r2SCAN meta-GGA run on hexagonal SrNbGe3 (space group P6_3/mmc) finished: absorption cross section per unit volume of a small sphere in water from 400 to 700 nm = 12 μm²/μm³, absorption cross section per unit volume of a small sphere in water from 700 to 1350 nm = 4.5 μm²/μm³